First-principles data

- Zn4Ge3Mo3O16 [Pmc2_1, orthorhombic]: r²SCANh energy of formation -1.9 eV per atom
- LaSiH [Cmcm]: DFT (r2SCAN) energy of formation -0.8 eV per atom